IrTiO4 [Cmmm] by r2SCAN meta-GGA -> heat of formation -2.1 eV atom⁻¹
Mg2Cd2HgTe5 [C2] by r2SCAN meta-GGA -> heat of formation -0.7 eV atom⁻¹
YNi3Rh2 [P6/mmm] by SevenNet-l3i5 (machine-learned potential) -> heat of formation -0.3 eV atom⁻¹
CrCsP2Te7 [C2] by PW91 (remark: doubtful: it includes the strain energy of another functional's geometry) -> heat of formation -0.1 eV atom⁻¹
LaSi2NbO8 [I-4m2] by r2SCAN meta-GGA -> heat of formation -3.0 eV atom⁻¹
ordered GeS0.25Te0.75 [Pm] by DFT-LDA -> heat of formation -0.1 eV atom⁻¹
ZnCdMgO3 [P3m1] by DFT (PBEsol) (remark: doubtful: it includes the strain energy of another functional's geometry) -> heat of formation -1.7 eV atom⁻¹
chalcopyrite MgSiP2 [I-42d] by PBE+D3 -> heat of formation -0.5 eV atom⁻¹